DFT results

When the (0001) surface of Zr2N2S (space group P63/mmc) (ending in half a plane of S over Zr) is calculated with r2SCAN, the surface formation energy is 1.19 J m⁻².
We ran r2SCAN+rVV10 on ZrSeS2(102) (space group P21/m) (terminated by a half layer of S over Se, a half layer of S and Zr) and found that its surface formation energy is 0.35 J m⁻².
We ran r2SCAN+U on La2NiO3F2(131) (space group Cccm) (terminated by OF over F) and found that its surface formation energy is 0.82 J m⁻².
We ran r2SCAN on TiW7(211) (space group Im-3m) (terminated by a half layer of W over TiW3) and found that its surface formation energy is 3.76 J m⁻².
When MnWF6(01-12) (space group R-3) (terminated by F over 2 F) is calculated with r2SCAN+U, the surface formation energy is 0.32 J m⁻².
We ran r2SCAN on Ta2NbO7F(100) (space group Cmmm) (terminated by 2 O over Ta2NbO3F) and found that its surface formation energy is 0.62 J m⁻².
When Ge2O3F2(110) (space group P-1) (terminated by O over F (out of GeF), a half layer of F, Ge (out of GeF), Ge, O and O) is calculated with r2SCAN, the surface formation energy is 0.52 J m⁻².
When Sr2GeSe2S2(010) (space group Ama2) (terminated by S over 2 Se, Ge, Sr, S and 2 Sr) is calculated with r2SCAN+rVV10, the surface formation energy is 0.86 J m⁻².
We ran r2SCAN on CuMg4O5(60-1) (space group C2/m) (terminated by CuMg4O5 over CuMg4O5) and found that its surface formation energy is 1.15 J m⁻².
When the (100) surface of MnFeSi2 (space group P21) (ending in Mn over Si) is calculated with r2SCAN, the surface formation energy is 1.80 J m⁻².
We ran r2SCAN on Zr2Te(001) (space group Pnma) (terminated by a half layer of Zr over Te) and found that its surface formation energy is 1.30 J m⁻².
We ran r2SCAN on NaNbO2F2(100) (space group P21/c) (terminated by F over Na) and found that its surface formation energy is 0.26 J m⁻².
We ran r2SCAN on Ba4PtTi2O10(001) (space group Cmce) (terminated by a half layer of O over TiO2) and found that its surface formation energy is 0.85 J m⁻².
We ran r2SCAN+rVV10 on C2H3CuN4S(100) (space group P21/c) (terminated by H (out of CH) over C (out of CH) and 2 H) and found that its surface formation energy is 0.17 J m⁻².
When the (001) surface of Ti4Ta2C5 (space group C2/m) (ending in half a plane of C over Ti2Ta) is calculated with r2SCAN, the surface formation energy is 3.46 J m⁻².
We ran r2SCAN+rVV10 on InSb2Te4(10-110) (space group R-3m) (terminated by Te over Sb) and found that its surface formation energy is 0.32 J m⁻².
When V2Se3(20-1) (space group C2/m) (terminated by Se over Se and Se) is calculated with r2SCAN+rVV10, the surface formation energy is 0.18 J m⁻².
We ran r2SCAN+rVV10 on fibrous red P(-221) (space group P-1) (terminated by P (out of 6 P) over 3 P (out of 7 P), 4 P, 4 P (out of 7 P), 5 P (out of 6 P) and 8 P) and found that its surface formation energy is 0.16 J m⁻².
We ran r2SCAN on BaAg2Ge2(001) (space group I4/mmm) (terminated by a half layer of Ag over Ge) and found that its surface formation energy is 0.94 J m⁻².
We ran r2SCAN on CaNi3(01-12) (space group R-3m) (terminated by 3 Ni over Ca) and found that its surface formation energy is 1.51 J m⁻².
We ran r2SCAN+rVV10 on C2H2F3KO4S(100) (space group P21/c) (terminated by F over F and H) and found that its surface formation energy is 0.08 J m⁻².
When Zn2VO(PO4)2(310) (space group I4cm) (terminated by O over O, O and ZnOP) is calculated with r2SCAN+U, the surface formation energy is 0.76 J m⁻².
We ran r2SCAN+rVV10 on BaCa2Se3(10-11) (space group P-3m1) (terminated by a half layer of Ba over Se) and found that its surface formation energy is 0.69 J m⁻².
We ran r2SCAN on the (100) surface of perovskite SrHfS3 (space group Pnma) (ending in 2 S over Sr) and found that its surface formation energy is 0.66 J m⁻².
We ran r2SCAN on MoN(10-11) (space group P63/mmc) (terminated by a half layer of Mo over Mo and N) and found that its surface formation energy is 2.14 J m⁻².
When Ti6CO3N2(100) (space group C2/m) (terminated by Ti over TiON) is calculated with r2SCAN, the surface formation energy is 1.50 J m⁻².
When ZrIn(100) (space group P4/mmm) (terminated by a half layer of In over Zr) is calculated with r2SCAN, the surface formation energy is 1.53 J m⁻².
We ran r2SCAN+U on Zr2MoO6(201) (space group P-1) (terminated by Zr2MoO6 over Zr2MoO6) and found that its surface formation energy is 1.86 J m⁻².
When CaPd2Al3(10-10) (space group P6/mmm) (terminated by a half layer of Al over Pd) is calculated with r2SCAN, the surface formation energy is 1.37 J m⁻².
We ran r2SCAN on Ba3Zr2TiO9(10-12) (space group P-3m1) (terminated by a half layer of O over Ba3Zr2TiO3) and found that its surface formation energy is 1.33 J m⁻².
We ran r2SCAN on TiFe4Sn(100) (space group F-43m) (terminated by a half layer of Sn over 2 Fe) and found that its surface formation energy is 2.06 J m⁻².
When cubic BaPtAs(110) (terminated by Ba over BaPtAs) is calculated with r2SCAN+rVV10, the surface formation energy is 0.87 J m⁻².